Computed values

Calculations on monoclinic Al2BiAsTe4 (space group P2/m, #10) with PET-OMAD-S (machine-learned potential) yield a volume per atom of 26.4 Å3/atom.
With r2SCAN meta-GGA, we obtain for TiCr3Al2 (space group P4/mmm) (remark: doubtful; without LO-TO splitting) a highest optical phonon frequency at Γ of 322 cm⁻¹.